Calculations on the gas-phase EI fragmentation pathway Pt(CO)₃(PH₃) + e⁻ → [Pt(CO)₂(PH₃)]⁺ + CO + 2e⁻ with PBE0-D3(BJ)//ωB97X-D3(BJ) (remark: not checked against measurements) yield a thermochemical threshold energy at 0 K of 8.54 eV.